MgAl2O4 spinel in Fd-3m, P on O's site, in the growth that favours it most, with chemical potentials relative to the elements of -0.18 eV for P and -4.73 eV for O | r2SCAN with HSE06 band edges (remark: not checked against measurements) | E<sub>form</sub> at the VBM (q = +2): -0.78 eV | E<sub>form</sub> at the VBM (q = +1): 1.74 eV | E<sub>form</sub> at the VBM (q = 0): 5.11 eV | E<sub>form</sub> at the VBM (q = -1): 9.23 eV | energy of defect formation with the Fermi level at the gap centre: 5.11 eV
cubic scandia, Pd-for-Sc substitution, Wyckoff 8a site with 6 O neighbours, mean distance 2.12 Å, chemical potentials set to the elemental phases | HSE06 hybrid DFT (remark: a hybrid suits this metal reservoir poorly; not checked against measurements) | E<sub>form</sub> at the VBM (q = -3): 20.40 eV
B-niobium(V) oxide in C2/c, Bi-for-Nb substitution, under the most favourable growth conditions for the dopant, Δμ_Bi = -2.06 eV and Δμ_Nb = -7.36 eV relative to the elemental phases | r2SCAN with HSE06 band edges (remark: not checked against measurements) | E<sub>form</sub> at the VBM (q = 0): 2.38 eV | E<sub>form</sub> at the VBM (q = -1): 4.89 eV | E<sub>form</sub> at the VBM (q = -2): 7.06 eV | energy of defect formation with the Fermi level at the gap centre: 2.38 eV
cubic ordered Ga<sub>0.75</sub>Al<sub>0.25</sub>P in P-43m, Fe-for-Ga substitution, ordered alloy, at the chemical-potential limit that minimizes the defect formation energy, μ_Fe = -0.09 eV and μ_Ga = -0.25 eV referenced to the elements | r2SCAN with HSE06 band edges (remark: not converged with the cell's size; not checked against measurements) | E<sub>form</sub> at the VBM (q = +1): 1.71 eV
Ge4SeS3 in P-1, interstitial Mg, an ordered alloy, with the pure elements as reservoirs | HSE06 hybrid DFT (remark: a lower state may be missing; not checked against measurements) | E<sub>form</sub> at the VBM (q = +2): -1.45 eV
tetragonal perovskite PTO, Se-for-O substitution, Wyckoff site 1b, CN = 1 (Ti), d<sub>avg</sub> = 1.76 Å, elemental reservoirs | HSE06 hybrid DFT (remark: an unsure finite-size correction; not checked against measurements) | E<sub>form</sub> at the VBM (q = +6): 0.11 eV
B3 aluminum phosphide, Pt-for-Al substitution, under the most favourable growth conditions for the dopant, Δμ_Pt = -1.29 eV and Δμ_Al = -0.95 eV relative to the elemental phases | r2SCAN with HSE06 band edges (remark: an unsure finite-size correction; not checked against measurements) | E<sub>form</sub> at the VBM (q = -3): 9.49 eV
rock-salt lead selenide, La-for-Pb substitution, under the most favourable growth conditions for the dopant, Δμ_La = -3.87 eV and Δμ_Pb = 0 eV relative to the elemental phases | r2SCAN+rVV10 with HSE06 band edges (remark: not checked against measurements) | E<sub>form</sub> at the VBM (q = +1): -0.53 eV | energy of defect formation with the Fermi level at the gap centre: -0.17 eV
HfZrO4 in P-1, K on Hf's site, an ordered alloy, in the growth that favours it most, with chemical potentials relative to the elements of -2.19 eV for K and -9.21 eV for Hf | r2SCAN with HSE06 band edges (remark: not checked against measurements) | E<sub>form</sub> at the VBM (q = +1): 4.83 eV | E<sub>form</sub> at the VBM (q = -1): 7.24 eV | E<sub>form</sub> at the VBM (q = -3): 10.29 eV | energy of defect formation with the Fermi level at the gap centre: 2.22 eV
t-hafnia, In-for-Hf substitution, under the most favourable growth conditions for the dopant, Δμ_In = -2.98 eV and Δμ_Hf = -9.07 eV relative to the elemental phases | r2SCAN with HSE06 band edges (remark: not checked against measurements) | E<sub>form</sub> at the VBM (q = +1): 0.24 eV | E<sub>form</sub> at the VBM (q = 0): 2.14 eV
antimonselite (antimony triselenide), I-for-Se substitution, Wyckoff position 4c, coordinated by 3 Sb at an average distance of 2.76 Å, most favourable growth conditions, Δμ_I = -1.06 eV and Δμ_Se = -0.48 eV relative to the elemental phases | r2SCAN+rVV10 with HSE06 band edges (remark: a lower state may be missing; not checked against measurements) | E<sub>form</sub> at the VBM (q = +1): 0.00 eV | E<sub>form</sub> at the VBM (q = -1): 2.31 eV | energy of defect formation with the Fermi level at the gap centre: 0.71 eV
PbZrO3 in Pbam, Mo on Zr's site, in the growth that favours it most, with chemical potentials relative to the elements of -1.9 eV for Mo and -6.26 eV for Zr | r2SCAN with HSE06 band edges (remark: not checked against measurements) | E<sub>form</sub> at the VBM (q = +2): -3.75 eV | E<sub>form</sub> at the VBM (q = +1): -1.52 eV | E<sub>form</sub> at the VBM (q = 0): 1.03 eV | E<sub>form</sub> at the VBM (q = -1): 3.77 eV | E<sub>form</sub> at the VBM (q = -2): 7.71 eV | E<sub>form</sub> at the VBM (q = -3): 11.26 eV
alpha-germanium selenide in Pnma, Er-for-Ge substitution, μ_Er − μ_Er(elemental) = 0 eV, μ_Ge − μ_Ge(elemental) = 0 eV | r2SCAN+rVV10 with HSE06 band edges + a hydrogenic model with r2SCAN's band mass (remark: the guest's 4f shell is frozen; not checked against measurements) | E<sub>form</sub> at the VBM (q = 0): -2.86 eV
stibnite antimony sulfide in Pnma, O at an interstitial site, dopant-favourable growth limit, μ_O − μ_O(elemental) = -1.96 eV | r2SCAN+rVV10 with HSE06 band edges (remark: a lower state may be missing; not checked against measurements) | E<sub>form</sub> at the VBM (q = +4): -0.81 eV | E<sub>form</sub> at the VBM (q = +3): 0.00 eV | E<sub>form</sub> at the VBM (q = +2): 0.33 eV | E<sub>form</sub> at the VBM (q = +1): 1.28 eV | E<sub>form</sub> at the VBM (q = 0): 1.29 eV | E<sub>form</sub> at the VBM (q = -1): 2.59 eV
cubic ordered Ga<sub>0.25</sub>Al<sub>0.75</sub>P in P-43m, B-for-P substitution, ordered alloy, at the chemical-potential limit that minimizes the defect formation energy, μ_B = -0.2 eV and μ_P = -1.05 eV referenced to the elements | r2SCAN with HSE06 band edges (remark: an unsure finite-size correction; not checked against measurements) | E<sub>form</sub> at the VBM (q = +4): 3.92 eV
tetragonal ZrSiO<sub>4</sub> (zirconium silicate) in I4<sub>1</sub>/amd, Ga-for-Si substitution, under the most favourable growth conditions for the dopant, Δμ_Ga = -3.57 eV and Δμ_Si = -7.11 eV relative to the elemental phases | r2SCAN with HSE06 band edges (remark: not checked against measurements) | E<sub>form</sub> at the VBM (q = +1): 3.09 eV | E<sub>form</sub> at the VBM (q = -1): 3.65 eV | energy of defect formation with the Fermi level at the gap centre: 0.43 eV
zircon-type hafnium silicate, Fe-for-Si substitution, under the most favourable growth conditions for the dopant, Δμ_Fe = -2.59 eV and Δμ_Si = -7.1 eV relative to the elemental phases | r2SCAN with HSE06 band edges (remark: not checked against measurements) | E<sub>form</sub> at the VBM (q = +2): -0.41 eV | E<sub>form</sub> at the VBM (q = +1): 0.21 eV | E<sub>form</sub> at the VBM (q = 0): 1.83 eV | E<sub>form</sub> at the VBM (q = -1): 4.24 eV | E<sub>form</sub> at the VBM (q = -2): 9.58 eV | energy of defect formation with the Fermi level at the gap centre: 0.62 eV
cubic ordered Mg<sub>0.125</sub>Zn<sub>0.875</sub>Se in F-43m, Cl at an interstitial site, atomically ordered alloy, growth limit most favourable to defect formation, chlorine chemical potential of -1.79 eV measured from the element | r2SCAN with HSE06 band edges (remark: a lower state may be missing; not checked against measurements) | E<sub>form</sub> at the VBM (q = +1): 1.83 eV | E<sub>form</sub> at the VBM (q = -1): 4.53 eV | energy of defect formation with the Fermi level at the gap centre: 3.08 eV
MgZn3Se4 in P-43m, Ge on Mg's site, an ordered alloy, in the growth that favours it most, with chemical potentials relative to the elements of 0 eV for Ge and -2.42 eV for Mg | r2SCAN with HSE06 band edges (remark: not checked against measurements) | E<sub>form</sub> at the VBM (q = +2): -1.53 eV | E<sub>form</sub> at the VBM (q = +1): -0.33 eV | E<sub>form</sub> at the VBM (q = 0): 1.17 eV | E<sub>form</sub> at the VBM (q = -1): 4.46 eV | energy of defect formation with the Fermi level at the gap centre: 0.99 eV
luzonite Ga3AlAs4 in P-43m, interstitial N, an ordered alloy, in the growth that favours it most, with chemical potentials relative to the elements of -2.01 eV for N | r2SCAN with HSE06 band edges (remark: a lower state may be missing; not checked against measurements) | E<sub>form</sub> at the VBM (q = +1): 4.24 eV | E<sub>form</sub> at the VBM (q = 0): 4.31 eV | E<sub>form</sub> at the VBM (q = -1): 5.09 eV | E<sub>form</sub> at the VBM (q = -3): 8.95 eV | energy of defect formation with the Fermi level at the gap centre: 4.25 eV
polar orthorhombic zirconium dioxide, Re-for-Zr substitution, using elemental reference phases for the atomic chemical potentials | HSE06 hybrid DFT (remark: an unsure finite-size correction; a hybrid suits this metal reservoir poorly; not checked against measurements) | E<sub>form</sub> at the VBM (q = -5): 31.01 eV
α-As2Te3 in C2/m, interstitial Au, with chemical potentials relative to the elements of 0 eV for Au | r2SCAN+rVV10 with HSE06 band edges (remark: a lower state may be missing; the defect may not keep this charge in a larger cell; not checked against measurements) | E<sub>form</sub> at the VBM (q = +4): 0.75 eV | E<sub>form</sub> at the VBM (q = +2): 0.55 eV
cubic ordered Ga<sub>0.875</sub>Al<sub>0.125</sub>As in F-43m, Er-for-Ga substitution, ordered alloy, 24g site, 4 As nearest neighbours at a mean 2.46 Å, under the growth conditions most favourable to the defect, Δμ_Er = -2.62 eV, Δμ_Ga = 0 eV | r2SCAN with HSE06 band edges (remark: the guest's 4f shell is frozen; not checked against measurements) | E<sub>form</sub> at the VBM (q = 0): 2.18 eV | energy of defect formation with the Fermi level at the gap centre: 2.18 eV
monoclinic BiSbTe<sub>3</sub> in P2/m, Cu at an interstitial site, atomically ordered alloy, growth limit most favourable to defect formation, copper chemical potential of 0 eV measured from the element | r2SCAN+rVV10 with HSE06 band edges + a hydrogenic model with r2SCAN's band mass (remark: an unsure finite-size correction; a lower state may be missing; not checked against measurements) | E<sub>form</sub> at the VBM (q = 0): 0.86 eV
cubic ordered In<sub>0.25</sub>Al<sub>0.75</sub>As in P-43m, Cl-for-As substitution, ordered alloy, at the chemical-potential limit that minimizes the defect formation energy, μ_Cl = -2.24 eV and μ_As = -0.78 eV referenced to the elements | r2SCAN with HSE06 band edges (remark: not checked against measurements) | E<sub>form</sub> at the VBM (q = +2): 0.25 eV | E<sub>form</sub> at the VBM (q = 0): 2.70 eV | E<sub>form</sub> at the VBM (q = -2): 7.34 eV | energy of defect formation with the Fermi level at the gap centre: 2.40 eV